reactant complex of the gas-phase protolysis Hf(N(CH3)2)3Cp + HCOOH → Hf(N(CH3)2)2(HCOO)Cp + HN(CH3)2, singlet spin state
functional: ωB97X-D3(BJ)
H–N separation for the bond created by the reaction: 1.54 Å
H-N MBO (bond formed on reaction): 0.22

product adduct V(N(CH3)2)3(CH3O)···HN(CH3)2 of the gas-phase protolysis of V(N(CH3)2)4 by CH3OH, calculated as a doublet
functional: ωB97X-D3(BJ)
H–N separation for the bond created by the reaction: 1.01 Å
H-N MBO (bond formed on reaction): 0.94